Calculated properties

Mg-Mn-Pt compound Mg5MnPt6 (space group Immm); r2SCAN+rVV10 (remark: not the ground state; doubtful: it includes the strain energy of another functional's geometry); E_f: -0.85 eV atom⁻¹
Mn2Fe4PtNi5 (space group Pmm2); r2SCAN (remark: doubtful: it relaxed to a cell whose proportions differ from the given one's by over 8%); E_f: -0.17 eV atom⁻¹
Cd2Zn3S3Se2 (space group R3m); PBEsol; E_f: -0.66 eV atom⁻¹
Sc5Sb4Se (space group I4/m); SOGGA; E_f: -1.10 eV atom⁻¹
palladium thallium antimonide Pd5TlSb (space group P4/mmm); HSE06 (remark: doubtful: it includes the strain energy of another functional's geometry); E_f: -0.56 eV atom⁻¹
NaBiS2 (sodium bismuth disulfide) (space group R3m), ordered R3m structure with 55% unlike-atom pairs; PET-OMAD-S (machine-learned potential); E_f: -0.72 eV atom⁻¹
PdCo3GeSi3 (space group R3); RPA@r2SCAN; E_f: -0.27 eV atom⁻¹
W4IrPtNi2Al8 (space group Fmm2); LAK (remark: doubtful: it includes the strain energy of another functional's geometry); E_f: -0.34 eV atom⁻¹